When trigonal LiI (P3̄m1) is calculated with vdW-DF3-opt1, the lowest optical phonon at the zone centre (negative if imaginary) is 46.02 cm⁻¹.

We ran PBEsol on hexagonal NbRu₄Mo (P6̄m2) and found that its lowest optical phonon at the zone centre (negative if imaginary) is 104.9 cm⁻¹, its resistivity from phonons at 300 K (in the basal plane) is 21.48 μΩ cm, its resistivity from phonons at 300 K (along c) is 9.921 μΩ cm, its electron-phonon coupling constant λ is 0.306 and its electrons' mean free path at 300 K is 10.09 nm.

When monoclinic YNbSe₄ (C2/c) (ε_biax = +1% in the (010) plane) is calculated with PET-MAD-S 1.6 (machine-learned potential), the lowest optical phonon at the zone centre (negative if imaginary) is 62.81 cm⁻¹.

When orthorhombic TiSi₃C₄ (Pmm2) ((001) in-plane biaxial strain of +1%, no out-of-plane cell relaxation) is calculated with r2SCAN, the lowest optical phonon at the zone centre (negative if imaginary) is 208.2 cm⁻¹, the mean electronic relative permittivity is 9.214 and the long-wavelength refractive index (mean over directions) is 3.035.

When orthorhombic GaAl₂NP₂ (Imm2) (at 4.5 gigapascals) is calculated with r2SCAN, the lowest optical phonon at the zone centre (negative if imaginary) is 147.0 cm⁻¹, the mean lattice thermal conductivity at 300 K is 35.14 W/(m K) and the mean lattice thermal conductivity at 300 K with a single isotope of each element is 35.96 W/(m K).

We ran SevenNet-l3i5 (machine-learned potential) on tetragonal NaZnAsO₄ (I4̄) and found that its lowest optical phonon at the zone centre (negative if imaginary) is 114.0 cm⁻¹.

We ran rev-vdW-DF2 on cubic HfRu₃B (Pm3̄m) and found that its lowest optical phonon at the zone centre (negative if imaginary) is 124.2 cm⁻¹.

When tetragonal Ga₂At₃ (I4₁/amd) is calculated with r2SCAN, the lowest optical phonon at the zone centre (negative if imaginary) is -49.92 cm⁻¹.

We ran r2SCAN on monoclinic CsBeBrCl₂ (Cc) ([100] axis strained uniaxially by +2.4%) and found that its lowest optical phonon at the zone centre (negative if imaginary) is 35.20 cm⁻¹, its mean electronic relative permittivity is 2.521 and its long-wavelength refractive index (mean over directions) is 1.588.

We ran r2SCAN on tetragonal In₂SbBi (I4̄2d) and found that its lowest optical phonon at the zone centre (negative if imaginary) is 30.20 cm⁻¹.

When tetragonal Cd₄SbAsI₂ (I4̄) is calculated with HSE06, the lowest optical phonon at the zone centre (negative if imaginary) is 25.72 cm⁻¹.

We ran r2SCAN on rhombohedral ZnS (R3m) (ε_biax = +1.5% in the (0001) plane) and found that its lowest optical phonon at the zone centre (negative if imaginary) is 58.18 cm⁻¹.

When In2Ga6Se7S (P3m1) is calculated with r2SCAN+D3(BJ), the lowest optical phonon at the zone centre (negative if imaginary) is 11.47 cm⁻¹.

We ran r2SCAN on gamma′-Ni₃Al ((110) in-plane biaxial strain of +3.6%, no out-of-plane cell relaxation) and found that its lowest optical phonon at the zone centre (negative if imaginary) is 186.9 cm⁻¹.

We ran LDA on tetragonal Ba₃PtO₄ (I4/mmm) (ε_biax = +0.5% in the (001) plane) and found that its lowest optical phonon at the zone centre (negative if imaginary) is 30.62 cm⁻¹.

When Hg4S2SeTe (Cm) is calculated with r2SCAN, the lowest optical phonon at the zone centre (negative if imaginary) is 12.43 cm⁻¹.

When tetragonal Na₄Zn (I4/mmm) is calculated with AM05, the lowest optical phonon at the zone centre (negative if imaginary) is 49.27 cm⁻¹.

When hexagonal Mo₄RuAlN₂ (P6̄m2) is calculated with PET-MAD-S 1.6 (machine-learned potential), the lowest optical phonon at the zone centre (negative if imaginary) is 43.37 cm⁻¹.

We ran r2SCAN on NaRhF6 (R-3) (-2.4% biaxial strain in the (0001) plane) and found that its lowest optical phonon at the zone centre (negative if imaginary) is -875.8 cm⁻¹.

We ran HSE06 on tetragonal LaCu₂BiO₂Se₂ (P4mm) (ε_biax = +1.5% in the (100) plane) and found that its lowest optical phonon at the zone centre (negative if imaginary) is 23.53 cm⁻¹.

We ran r2SCAN on Ta2NiIrPt2Zn2 (C222) (-1.6% biaxial strain in the (001) plane) and found that its lowest optical phonon at the zone centre (negative if imaginary) is 74.77 cm⁻¹.

We ran rVV10 on berndtite (SnS₂) (P3̄m1) (ε_biax = -0.8% in the (101̄0) plane) and found that its lowest optical phonon at the zone centre (negative if imaginary) is 181.2 cm⁻¹.

When hexagonal LaIrSb (P6₃/mmc) is calculated with PET-OMat-S (machine-learned potential), the lowest optical phonon at the zone centre (negative if imaginary) is -27.80 cm⁻¹.

We ran r2SCAN on orthorhombic GaAl₃AsSb₃ (Amm2) (at 1 gigapascals) and found that its lowest optical phonon at the zone centre (negative if imaginary) is 50.86 cm⁻¹.

When BaSr2NiSi2O8 (P-3m1) is calculated with rigid-ion Morse (force field), the lowest optical phonon at the zone centre (negative if imaginary) is 40.69 cm⁻¹.

When orthorhombic PbGe (Imm2) is calculated with LDA, the lowest optical phonon at the zone centre (negative if imaginary) is 22.45 cm⁻¹.

We ran HSE12s on CaLuSeS (R3m) and found that its lowest optical phonon at the zone centre (negative if imaginary) is 135.6 cm⁻¹.

When tetragonal Mn₂OSe (I4̄2d) is calculated with r2SCAN (remark: not the ground state), the lowest optical phonon at the zone centre (negative if imaginary) is 73.54 cm⁻¹.

When hexagonal KLuO₂ (P6₃/mmc) ([11̄00], [112̄0] shear strain component = +4.5%) is calculated with MACE-MPA-0 (machine-learned potential), the lowest optical phonon at the zone centre (negative if imaginary) is 37.96 cm⁻¹.

When rhombohedral BeMg₄S₄Te (R3m) is calculated with HSE06, the lowest optical phonon at the zone centre (negative if imaginary) is 31.73 cm⁻¹.

We ran HSE06 on monoclinic K₂H₂Te (C2/c) and found that its lowest optical phonon at the zone centre (negative if imaginary) is -26.88 cm⁻¹.

We ran PBEsol on tetragonal Rh₂PtAl (P4/mmm) and found that its lowest optical phonon at the zone centre (negative if imaginary) is 133.1 cm⁻¹, its resistivity from phonons at 300 K (in the basal plane) is 13.75 μΩ cm, its resistivity from phonons at 300 K (along c) is 11.61 μΩ cm, its electron-phonon coupling constant λ is 0.386 and its electrons' mean free path at 300 K is 5.983 nm.